First-principles data

formula & system & functional & remark & Ru-I distance (center to ligand) [Å] & I-Ru-I angle [degrees] \\
\hline
gaseous RuI2⁺ & sextet, cation of: ruthenium diiodide & ωB97X-D3(BJ) & a ground state's spin is unsure & 2.463 & 124 \\